Calculated properties

According to PBEsol on r2SCAN+rVV10 geometries, a substrate-free ZrO2 film 6 cation layers thick, cut parallel to the (111) plane of the monoclinic P21/c crystal (clean surfaces, 2 Al substituting for Zr and 1 O vacancy per 49 Å² cell, dopants in the central layers) (remark: not checked against measurements) has a solution energy E_sol with respect to α-alumina and monoclinic ZrO2 of 1.445 eV per Al and a magnitude of the doping-induced change in the vacuum-level step of 0.36 eV.
According to r2SCAN on r2SCAN+rVV10 geometries, a substrate-free HfO2 film 6 cation layers thick, cut parallel to the (-111) plane of the monoclinic P21/c crystal (with 2 H2O taken up on each face, doped with 1 Al for Hf and 1 interstitial H per 44 Å² cell, dopants in the second cation layer) (remark: not checked against measurements) has an Al solution energy with α-Al2O3 and H2O as reactants and monoclinic HfO2 as product of 1.009 eV per Al.